{"formula": "AuNaO", "sg": "I4/mmm", "xc": "DFT (r2SCAN)", "basal-plane hole effective mass [mₑ]": 2.2, "hole effective mass along [001] [mₑ]": 1.6}
{"formula": "Cr2Mn7Zr3", "sg": "R-3m", "xc": "DFT (r2SCAN)", "Bader volume averaged over Zr sites [Å3]": 16.2, "Bader volume averaged over Cr sites [Å3]": 15.3, "Bader volume averaged over Mn sites [Å3]": 16.2}
{"formula": "θ-AlF3", "xc": "DFT (r2SCAN)", "CBM effective mass [mₑ]": 0.57}
{"formula": "PtZr4", "sg": "I4/mmm", "xc": "DFT (r2SCAN)", "D(E_F) [per eV per atom]": 0.96}
{"formula": "Br6KRbRu", "sg": "C2", "xc": "hybrid DFT (HSE06)", "calculated energy band gap [eV]": 1.83}
{"formula": "KP2Sn2", "sg": "R-3m", "xc": "r2SCAN+rVV10", "average partial charge on potassium by Bader partitioning [e]": 0.76, "average partial charge on tin by Bader partitioning [e]": 0.67, "average partial charge on phosphorus by Bader partitioning [e]": -1.05}
{"formula": "Th2RuSe", "sg": "R-3m", "xc": "r2SCAN+rVV10", "Bader volume averaged over Th sites [Å3]": 23.7, "Bader volume averaged over Ru sites [Å3]": 27.0, "Bader volume averaged over Se sites [Å3]": 30.9}
{"formula": "Fe6MnTi5", "sg": "Immm", "xc": "DFT (r2SCAN)", "Bader volume averaged over Ti sites [Å3]": 10.2, "Bader volume averaged over Mn sites [Å3]": 13.1, "Bader volume averaged over Fe sites [Å3]": 16.2}